Simulation summary

| Compound | Space group | Method | Result |
|---|---|---|---|
| Ca1 Sr7 | Fm-3m, #225 | DFT-r2SCAN | field gradient Vzz (Ca) 0.00 ×10²¹ V/m² |
| Ag1 Ba2 Ge4 Mg3 | P-4m2, #115 | DFT-r2SCAN | field gradient Vzz (Ba) -1.83 ×10²¹ V/m²; field gradient's asymmetry (Ba) 0.91; quadrupole coupling size (Ba) 10.4 MHz; highest NQR line (Ba) 5.90 MHz; field gradient Vzz (Ag) 1.88 ×10²¹ V/m²; field gradient's asymmetry (Ag) 0.00 |